First-principles data

r2SCAN + SOC predicts that free holes in F15LaZr3 [R3m, rhombohedral] (remark: The holes are so heavy that they may hop rather than move in bands, which the calculation assumes) has a Seebeck coefficient at 600 K and a carrier concentration of 1e+18 cm⁻³ of 813 μV/K, a Seebeck coefficient at 600 K and a carrier concentration of 1e+19 cm⁻³ of 615 μV/K, a Seebeck coefficient at 600 K and a carrier concentration of 1e+20 cm⁻³ of 416 μV/K and a Seebeck coefficient at 600 K and a carrier concentration of 1e+21 cm⁻³ of 218 μV/K. r2SCAN + SOC gives mobile electrons in ClHOSr [P6_3mc, hexagonal] a Seebeck coefficient at 600 K and a carrier concentration of 1e+18 cm⁻³ of -471 μV/K, a Seebeck coefficient at 600 K and a carrier concentration of 1e+19 cm⁻³ of -276 μV/K and a Seebeck coefficient at 600 K and a carrier concentration of 1e+20 cm⁻³ of -108 μV/K. HSE06 + SOC predicts that electrons in BaBiO2I [Cmcm] has a Seebeck coefficient at 600 K and a carrier concentration of 1e+18 cm⁻³ of -667 μV/K, a Seebeck coefficient at 600 K and a carrier concentration of 1e+19 cm⁻³ of -469 μV/K, a Seebeck coefficient at 600 K and a carrier concentration of 1e+20 cm⁻³ of -273 μV/K and a Seebeck coefficient at 600 K and a carrier concentration of 1e+21 cm⁻³ of -93 μV/K. r2SCAN + SOC predicts that electrons in GeF3 [Fm-3m] has a Seebeck coefficient at 600 K and a carrier concentration of 1e+18 cm⁻³ of -621 μV/K, a Seebeck coefficient at 600 K and a carrier concentration of 1e+19 cm⁻³ of -424 μV/K, a Seebeck coefficient at 600 K and a carrier concentration of 1e+20 cm⁻³ of -231 μV/K and a Seebeck coefficient at 600 K and a carrier concentration of 1e+21 cm⁻³ of -79 μV/K. r2SCAN + SOC gives mobile electrons in Ca3GeN3 [R-3, rhombohedral] (remark: The undoped crystal's own electrons and holes change the coefficient by 10 μV/K or more up to 10¹⁹ per cm³ at 900 K, and the second set's often at heavier doping and lower temperature too. Those values hang on the gap, and on giving electrons and holes the same relaxation time. r2SCAN usually makes a gap too narrow. HSE06 gives these bands a gap of 1.26 eV) a Seebeck coefficient at 600 K and a carrier concentration of 1e+18 cm⁻³ of -561 μV/K, a Seebeck coefficient at 600 K and a carrier concentration of 1e+19 cm⁻³ of -370 μV/K, a Seebeck coefficient at 600 K and a carrier concentration of 1e+20 cm⁻³ of -181 μV/K and a Seebeck coefficient at 600 K and a carrier concentration of 1e+21 cm⁻³ of -46 μV/K. HSE06 + SOC predicts that electrons in MgHgSe2 [Pmn21] has a Seebeck coefficient at 600 K and a carrier concentration of 1e+18 cm⁻³ of -334 μV/K, a Seebeck coefficient at 600 K and a carrier concentration of 1e+19 cm⁻³ of -155 μV/K and a Seebeck coefficient at 600 K and a carrier concentration of 1e+20 cm⁻³ of -48 μV/K. r2SCAN + SOC gives mobile electrons in Hf2N4Zr [Cmcm, orthorhombic] (remark: The undoped crystal's own electrons and holes change the coefficient by 10 μV/K or more up to 10¹⁸ per cm³ at 300 K, up to 10¹⁹ at 600 K and up to 10²⁰ at 900 K, and the second set's often at heavier doping and lower temperature too. Those values hang on the gap, and on giving electrons and holes the same relaxation time. r2SCAN usually makes a gap too narrow. HSE06 gives these bands a gap of 0.72 eV) a Seebeck coefficient at 600 K and a carrier concentration of 1e+18 cm⁻³ of -105 μV/K, a Seebeck coefficient at 600 K and a carrier concentration of 1e+19 cm⁻³ of -220 μV/K, a Seebeck coefficient at 600 K and a carrier concentration of 1e+20 cm⁻³ of -154 μV/K and a Seebeck coefficient at 600 K and a carrier concentration of 1e+21 cm⁻³ of -43 μV/K. HSE06 + SOC predicts that mobile electrons in Ag2BaO4 [I4_1/a, tetragonal] (remark: The electrons are so heavy that they may hop rather than move in bands, which the calculation assumes) has a Seebeck coefficient at 600 K and a carrier concentration of 1e+18 cm⁻³ of -810 μV/K, a Seebeck coefficient at 600 K and a carrier concentration of 1e+19 cm⁻³ of -611 μV/K, a Seebeck coefficient at 600 K and a carrier concentration of 1e+20 cm⁻³ of -413 μV/K and a Seebeck coefficient at 600 K and a carrier concentration of 1e+21 cm⁻³ of -215 μV/K. r2SCAN + SOC predicts that mobile electrons in CuS3SnY [P2_1/m, monoclinic] has a Seebeck coefficient at 600 K and a carrier concentration of 1e+18 cm⁻³ of -634 μV/K, a Seebeck coefficient at 600 K and a carrier concentration of 1e+19 cm⁻³ of -436 μV/K, a Seebeck coefficient at 600 K and a carrier concentration of 1e+20 cm⁻³ of -246 μV/K and a Seebeck coefficient at 600 K and a carrier concentration of 1e+21 cm⁻³ of -86 μV/K. HSE06 + SOC gives mobile electrons in CaGa2Mg2N4 [Cm, monoclinic] a Seebeck coefficient at 600 K and a carrier concentration of 1e+18 cm⁻³ of -396 μV/K, a Seebeck coefficient at 600 K and a carrier concentration of 1e+19 cm⁻³ of -206 μV/K and a Seebeck coefficient at 600 K and a carrier concentration of 1e+20 cm⁻³ of -68 μV/K. HSE06 + SOC gives free holes in Ga2Te3 [Cc, monoclinic] a Seebeck coefficient at 600 K and a carrier concentration of 1e+18 cm⁻³ of 498 μV/K, a Seebeck coefficient at 600 K and a carrier concentration of 1e+19 cm⁻³ of 305 μV/K, a Seebeck coefficient at 600 K and a carrier concentration of 1e+20 cm⁻³ of 148 μV/K and a Seebeck coefficient at 600 K and a carrier concentration of 1e+21 cm⁻³ of 59 μV/K. r2SCAN + SOC predicts that mobile electrons in alpha-BBO (B2BaO4) has a Seebeck coefficient at 600 K and a carrier concentration of 1e+18 cm⁻³ of -522 μV/K, a Seebeck coefficient at 600 K and a carrier concentration of 1e+19 cm⁻³ of -326 μV/K and a Seebeck coefficient at 600 K and a carrier concentration of 1e+20 cm⁻³ of -145 μV/K. r2SCAN + SOC predicts that electrons in CsSmS2 [R-3m] has a Seebeck coefficient at 600 K and a carrier concentration of 1e+18 cm⁻³ of -609 μV/K, a Seebeck coefficient at 600 K and a carrier concentration of 1e+19 cm⁻³ of -411 μV/K, a Seebeck coefficient at 600 K and a carrier concentration of 1e+20 cm⁻³ of -220 μV/K and a Seebeck coefficient at 600 K and a carrier concentration of 1e+21 cm⁻³ of -73 μV/K. r2SCAN + SOC gives free holes in F4Zr [P2_1/c, monoclinic] (remark: The holes are so heavy that they may hop rather than move in bands, which the calculation assumes) a Seebeck coefficient at 600 K and a carrier concentration of 1e+18 cm⁻³ of 888 μV/K, a Seebeck coefficient at 600 K and a carrier concentration of 1e+19 cm⁻³ of 689 μV/K, a Seebeck coefficient at 600 K and a carrier concentration of 1e+20 cm⁻³ of 491 μV/K and a Seebeck coefficient at 600 K and a carrier concentration of 1e+21 cm⁻³ of 292 μV/K. r2SCAN + SOC gives holes in Na2S5 [Pnma] a Seebeck coefficient at 600 K and a carrier concentration of 1e+18 cm⁻³ of 721 μV/K, a Seebeck coefficient at 600 K and a carrier concentration of 1e+19 cm⁻³ of 523 μV/K, a Seebeck coefficient at 600 K and a carrier concentration of 1e+20 cm⁻³ of 326 μV/K and a Seebeck coefficient at 600 K and a carrier concentration of 1e+21 cm⁻³ of 138 μV/K. HSE06 + SOC predicts that mobile electrons in hambergite (BBe2HO4) has a Seebeck coefficient at 600 K and a carrier concentration of 1e+18 cm⁻³ of -504 μV/K, a Seebeck coefficient at 600 K and a carrier concentration of 1e+19 cm⁻³ of -308 μV/K and a Seebeck coefficient at 600 K and a carrier concentration of 1e+20 cm⁻³ of -134 μV/K. r2SCAN + SOC predicts that holes in La3BiO4Se3 [Amm2] has a Seebeck coefficient at 600 K and a carrier concentration of 1e+18 cm⁻³ of 693 μV/K, a Seebeck coefficient at 600 K and a carrier concentration of 1e+19 cm⁻³ of 495 μV/K, a Seebeck coefficient at 600 K and a carrier concentration of 1e+20 cm⁻³ of 304 μV/K and a Seebeck coefficient at 600 K and a carrier concentration of 1e+21 cm⁻³ of 146 μV/K. r2SCAN + SOC predicts that free holes in Cu2LaO4Y [P-3m1, trigonal] has a Seebeck coefficient at 600 K and a carrier concentration of 1e+18 cm⁻³ of 870 μV/K, a Seebeck coefficient at 600 K and a carrier concentration of 1e+19 cm⁻³ of 671 μV/K, a Seebeck coefficient at 600 K and a carrier concentration of 1e+20 cm⁻³ of 473 μV/K and a Seebeck coefficient at 600 K and a carrier concentration of 1e+21 cm⁻³ of 276 μV/K. r2SCAN + SOC gives holes in Li2O2 [Immm] a Seebeck coefficient at 600 K and a carrier concentration of 1e+18 cm⁻³ of 716 μV/K, a Seebeck coefficient at 600 K and a carrier concentration of 1e+19 cm⁻³ of 518 μV/K, a Seebeck coefficient at 600 K and a carrier concentration of 1e+20 cm⁻³ of 323 μV/K and a Seebeck coefficient at 600 K and a carrier concentration of 1e+21 cm⁻³ of 155 μV/K. HSE06 + SOC gives mobile electrons in C12H12F4O8Zn [P-1, triclinic] a Seebeck coefficient at 600 K and a carrier concentration of 1e+18 cm⁻³ of -707 μV/K, a Seebeck coefficient at 600 K and a carrier concentration of 1e+19 cm⁻³ of -508 μV/K, a Seebeck coefficient at 600 K and a carrier concentration of 1e+20 cm⁻³ of -309 μV/K and a Seebeck coefficient at 600 K and a carrier concentration of 1e+21 cm⁻³ of -101 μV/K. HSE06 + SOC predicts that electrons in Mg2Al2Te2Se3 [P-3m1] has a Seebeck coefficient at 600 K and a carrier concentration of 1e+18 cm⁻³ of -598 μV/K, a Seebeck coefficient at 600 K and a carrier concentration of 1e+19 cm⁻³ of -401 μV/K, a Seebeck coefficient at 600 K and a carrier concentration of 1e+20 cm⁻³ of -213 μV/K and a Seebeck coefficient at 600 K and a carrier concentration of 1e+21 cm⁻³ of -68 μV/K. HSE06 + SOC predicts that free holes in Se4SnTe [P2/m, monoclinic] has a Seebeck coefficient at 600 K and a carrier concentration of 1e+18 cm⁻³ of 54 μV/K, a Seebeck coefficient at 600 K and a carrier concentration of 1e+19 cm⁻³ of 254 μV/K, a Seebeck coefficient at 600 K and a carrier concentration of 1e+20 cm⁻³ of 281 μV/K and a Seebeck coefficient at 600 K and a carrier concentration of 1e+21 cm⁻³ of 114 μV/K. HSE06 + SOC gives mobile electrons in B9MgN [R-3m, rhombohedral] a Seebeck coefficient at 600 K and a carrier concentration of 1e+18 cm⁻³ of -580 μV/K, a Seebeck coefficient at 600 K and a carrier concentration of 1e+19 cm⁻³ of -383 μV/K, a Seebeck coefficient at 600 K and a carrier concentration of 1e+20 cm⁻³ of -199 μV/K and a Seebeck coefficient at 600 K and a carrier concentration of 1e+21 cm⁻³ of -81 μV/K. r2SCAN + SOC gives free holes in BaS4Y2 [Pnma, orthorhombic] a Seebeck coefficient at 600 K and a carrier concentration of 1e+18 cm⁻³ of 617 μV/K, a Seebeck coefficient at 600 K and a carrier concentration of 1e+19 cm⁻³ of 420 μV/K, a Seebeck coefficient at 600 K and a carrier concentration of 1e+20 cm⁻³ of 231 μV/K and a Seebeck coefficient at 600 K and a carrier concentration of 1e+21 cm⁻³ of 92 μV/K.